Simulation summary

Mg at the Rh(111)/α-quartz SiO$_2$(0001) coincidence interface with O-terminated SiO$_2$, one solute atom per 0.81 nm², matched at 13:4 surface cells, rotated by 13.9°, SiO2 strained by -1.5% and -1.5% by RPBE (remark: the same calculation in r2SCAN missed its lab check; an idealized interface, with no sites tried inside the SiO2; a lower, rearranged form isn't counted; the fracture surfaces are metastable; the bare oxygen-rich face may have a lower form) → Rice-Wang change in the work of separation per solute atom (negative if embrittling) (solute on the Rh fracture surface) 0.99 eV
Mn_Ni at the (110) twin boundary of MnP-type NiSi, one solute atom per 0.68 nm² by GGA-PBEsol (remark: not checked against measurements; the fracture surfaces are metastable) → Rice-Wang change in the work of separation per solute atom (negative if embrittling) (solute at its most stable site on either fracture surface) 0.73 eV
H (interstitial) at the CoSi$_2$(111)∥Ru(0001) coincidence interface (CoSi$_2$ termination: Si), one solute atom per 0.86 nm², matched at 7:13 surface cells, rotated by 5.2°, Ru strained by 2% and 2% by RPBE (remark: the same calculation in r2SCAN missed its lab check; an idealized interface, with no sites tried inside the Ru; the conductor would break within itself first) → Rice-Wang change in the work of separation per solute atom (negative if embrittling) (solute on the CoSi2 fracture surface) -0.42 eV
C at the coincidence interface between Ir(111) and bilayer graphene, one solute atom per 0.83 nm², matched at 13:16 surface cells, rotated by 13.9°, graphene strained by -0.5% and -0.5% by rev-vdW-DF2 (remark: the same calculation in r2SCAN missed its lab check; an idealized interface, with no sites tried inside the graphene) → Rice-Wang change in the work of separation per solute atom (negative if embrittling) (solute on the graphene fracture surface) 5.94 eV
S at the fcc Cu Σ7(111) twist grain boundary, one solute atom per 1.16 nm² by GGA-PBEsol (remark: only its sign in r2SCAN was checked against measurements) → Rice-Wang change in the work of separation per solute atom (negative if embrittling) (solute left where the cleavage finds it) -0.87 eV
P substituting for Ru at the coincidence interface of RuAl(110) with Ta-terminated WC-type TaN(0001), one solute atom per 1.51 nm², matched at 6:10 surface cells, rotated by 24.7°, TaN strained by 1.6% and -0.5% by r²SCAN (remark: this method missed its lab check; an idealized interface, with no sites tried inside the TaN; a lower, rearranged form isn't counted; its electronic state is unsure; the host has moments that may be an artifact; the conductor would break within itself first) → Rice-Wang change in the work of separation per solute atom (negative if embrittling) (solute on the RuAl fracture surface) -1.27 eV, change in the work of separation per area (solute on the RuAl fracture surface) -0.13 J/m²
interstitial hydrogen at the commensurate Ti(0001)/Al$_3$Sc(111) interface, one solute atom per 0.87 nm², matched at 1:4 surface cells, rotated by 0°, Ti strained by -1.6% and -1.6% by GGA-PBEsol (remark: the same calculation in r2SCAN missed its lab check; an idealized interface, with no sites tried inside the Ti; the conductor would break within itself first) → Rice-Wang change in the work of separation per solute atom (negative if embrittling) (solute on the Ti fracture surface) -0.42 eV
interstitial O at the coincidence interface of C54 TiSi2(001) with Ta-terminated WC-type TaN(0001), one solute atom per 1.38 nm², matched at 7:19 surface cells, rotated by 4.2°, TaN strained by -1.2% and -1.8%, with a the shortest axis and c the longest by r²SCAN (remark: this method missed its lab check; an idealized interface, with no sites tried inside the TaN; the host has moments that may be an artifact; the conductor would break within itself first) → Rice-Wang change in the work of separation per solute atom (negative if embrittling) (solute on the TaN fracture surface) -2.12 eV, change in the work of separation per area (solute on the TaN fracture surface) -0.25 J/m²